First-principles data

At the DFT-r2SCAN level, orthorhombic Fe4RhIr3 [#47] shows a Fe 3d partial density of states at the Fermi level per eV per Fe atom of 0.20, a Rh 4d partial density of states at the Fermi level per eV per Rh atom of 0.50 and an Ir 5d partial density of states at the Fermi level per eV per Ir atom of 0.19.
At the DFT-r2SCAN level, orthorhombic Ca2MnCrN4 [#59] shows a Ca 3d partial density of states at the Fermi level per eV per Ca atom of 0.017, a Mn 3d partial density of states at the Fermi level per eV per Mn atom of 0.11, a Cr 3d partial density of states at the Fermi level per eV per Cr atom of 0.11 and a N 2p partial density of states at the Fermi level per eV per N atom of 0.031.
According to DFT-r2SCAN, Ce2AcPt4 [Immm] has a Ce 5d partial density of states at the Fermi level per eV per Ce atom of 0.62, a Ce 4f partial density of states at the Fermi level per eV per Ce atom of 2.76, an Ac 6d partial density of states at the Fermi level per eV per Ac atom of 0.79, an Ac 5f partial density of states at the Fermi level per eV per Ac atom of 0.10 and a Pt 5d partial density of states at the Fermi level per eV per Pt atom of 0.20.
At the DFT-r2SCAN level, trigonal Ce2PaO6 [#164] shows a Ce 5d partial density of states at the Fermi level per eV per Ce atom of 0.021, a Ce 4f partial density of states at the Fermi level per eV per Ce atom of 2.63, a Pa 6d partial density of states at the Fermi level per eV per Pa atom of 0.016, a Pa 5f partial density of states at the Fermi level per eV per Pa atom of 0.054 and an O 2p partial density of states at the Fermi level per eV per O atom of 0.014.
According to DFT-r2SCAN, tetragonal Zr2FeZn [#123] has a Zr 4d partial density of states at the Fermi level per eV per Zr atom of 0.55, a Fe 3d partial density of states at the Fermi level per eV per Fe atom of 0.64 and a Zn 3d partial density of states at the Fermi level per eV per Zn atom of 0.013.
According to DFT-r2SCAN, cubic IrZn7 [#225] has an Ir 5d partial density of states at the Fermi level per eV per Ir atom of 0.76 and a Zn 3d partial density of states at the Fermi level per eV per Zn atom of 0.010.
At the r2SCAN+rVV10 level, monoclinic Ag5RhBr12 [#12] shows an Ag 4d partial density of states at the Fermi level per eV per Ag atom of 0.65, a Rh 4d partial density of states at the Fermi level per eV per Rh atom of 0.56 and a Br 4p partial density of states at the Fermi level per eV per Br atom of 0.74.
At the r2SCAN+U level, rhombohedral EuNpO4 [#166] shows a Eu 5d partial density of states at the Fermi level per eV per Eu atom of 0.005, a Eu 4f partial density of states at the Fermi level per eV per Eu atom of 0.89, a Np 6d partial density of states at the Fermi level per eV per Np atom of 0.002, a Np 5f partial density of states at the Fermi level per eV per Np atom of 0.15 and an O 2p partial density of states at the Fermi level per eV per O atom of 0.048.